Calculated properties

Ni2Fe7 (P-3m1) by PET-OMat-S (machine-learned potential) => formation energy 0.03 eV per atom
In2Rh (P-62m) by DFT (PBEsol) => formation energy -0.28 eV per atom
K3WS4 (I-43m) by optB88-vdW => density of states within about 0.4 eV of the Fermi level 0.528 states/eV per atom
In5Ti2Zr (I4/mmm) by r²SCAN+SOC => density of states within about 0.4 eV of the Fermi level 0.517 states/eV per atom
AuPt2Sr6(11-20) (P-31m), film thickness 3.7 Å by DFT (PBEsol) => surface energy 0.67 J/m²
ordered Mg0.4Cd0.6S0.2Te0.8 (Imm2) by r2SCAN meta-GGA => hole mass (harmonic mean over directions) 0.491 m_e
BaSrSn2F12 (R-3m) by HSE06 hybrid DFT => onset of strong absorption (10 per μm) 8.417 eV, reflectance at 589 nm 3.284 %, refractive index at 589 nm 1.443, extinction coefficient at 589 nm 0.000, refractive index at 193 nm 1.537, extinction coefficient at 193 nm 0.000
Sc4In3N7 (Immm), Ge substituting for In (site 2 of 2), 1 in 6 by N12 => calculated widest gap near the Fermi level 1.231 eV, calculated gap between filled and empty levels 0.000 eV
Ga6Ta10N (P-31m), Al at the Ga position, 1 in every 12 substituted by DFT (PBEsol) => substitution energy 0.25 eV
Sr2In2O5 (C2/m), (100) surface, 4.8 Å film by DFT (PBEsol) => ionization potential 4.01 eV
MgK2C2O6 (R-3m), neutral vacant C site, supercell of 44 atoms by HLE17 => net spin moment of the cell 4 μB, largest spin moment on one atom 1.117 μB
Au3RbSi (R3), neutral Au antisite on the Si site, pure-element reservoirs, 35-atom supercell by r²SCAN+SOC (remark: doubtful: it includes the strain energy of another functional's geometry) => formation energy 1.32 eV
AlZr2Si2(100) (Immm), film thickness 7.7 Å by rev-vdW-DF2 => calculated band gap 0.00 eV
TiMgCu2STe3 (Cm) by HSE06 hybrid DFT => lattice constant a 8.520 Å, lattice constant b 8.466 Å, lattice constant c 7.168 Å, density 4.852 g/cm³, mean distance to the nearest neighbour 2.438 Å, mean distance from Ti to its 4 nearest neighbours 2.528 Å
MoNi14Ga (P4/mmm), neutral H interstitial, 32-atom cell by r2SCAN meta-GGA => density of states within about 0.4 eV of the Fermi level 0.930 states/eV per atom, spin polarisation near the Fermi level -53.81 %, net spin moment of the cell 11.43 μB, largest spin moment on one atom 0.950 μB
HgCd2Te3 (Pmn21) by PET-OMat-S (machine-learned potential) => volume 36.6 Å³ per atom
CsNaPtAs2 (Cmcm) by PET-OMat-S+D3(BJ) (machine-learned potential) (remark: doubtful: it relaxed to a cell whose proportions differ from the given one's by over 8%) => bulk modulus 27 GPa
ordered Mg0.5Hg0.5Te0.25Se0.75 (Pm) by HSE12s => calculated band gap 1.36 eV
TiAl2O5 (Cmc21), Si at the Al position (site 1 of 2), 1 in every 12 substituted by r2SCAN meta-GGA => net spin moment of the cell 1 μB, largest spin moment on one atom 0.516 μB
Hf2S (P-3m1), (11-20) surface, 8.5 Å film by DFT (PBEsol) => surface energy 1.94 J/m²
Pt2Mg (I41/amd) by DFT-LDA => density of states within about 0.4 eV of the Fermi level 0.486 states/eV per atom
Rb2CuAuCl6 (I4/mmm), (100) surface, 14.0 Å film by N12-SX => calculated band gap 1.61 eV
In2ZnBa4 (I4/mmm), Ga at the In position, 1 in every 8 substituted by DFT (PBEsol) => substitution energy 0.17 eV
CuPtLa2Ge4(010) (Amm2), film thickness 10.9 Å by HSE06 hybrid DFT => density of states within about 0.2 eV of the Fermi level 0.323 states/eV per atom
SnSiO4 (Cmmm), neutral F interstitial, 24-atom cell, from the pure elements by r2SCAN meta-GGA => formation energy 1.17 eV
HfSc4Y (Amm2) by r2SCAN meta-GGA => density of states within about 0.4 eV of the Fermi level 1.453 states/eV per atom
Ni2PTe2 (P63/mmc), nanosheet, 3L by r²SCAN+rVV10 => work function 4.51 eV
ordered Zn0.25Hg0.75S0.5Te0.25Se0.25 (Imm2) by Stillinger-Weber (force field) => shear modulus (Hill average) 21.80 GPa, Young's modulus (Hill average) 58.55 GPa, highest zone-centre vibration of the computed cell 398.6 cm⁻¹, Poisson's ratio (Hill average) 0.343, longitudinal speed of sound in a polycrystal 3.518 km/s, transverse speed of sound in a polycrystal 1.721 km/s
SrMg4Ge3 (P4/mmm) by DFT (PBEsol) => density of states within about 0.4 eV of the Fermi level 0.201 states/eV per atom
Cr4GeC2As (P-6m2), P at the C position, 1 in every 8 substituted by DFT (PBEsol) (remark: doubtful: the cells may be in different spin or electronic states, so their differences needn't come from the stated change) => density of states within about 0.4 eV of the Fermi level 0.921 states/eV per atom, spin polarisation near the Fermi level 7.77 %, net spin moment of the cell 3.402 μB, largest spin moment on one atom 1.129 μB
Np3ThO4Se4 (I4mm) by r2SCAN meta-GGA (remark: doubtful: it includes the strain energy of another functional's geometry) => energy of mixing from NpOSe and ThOSe in the P4/nmm structure 17.51 meV/atom
IrTa3Zr2(10-10) (P63/mmc), film thickness 4.8 Å by DFT (PBEsol) => work function 3.89 eV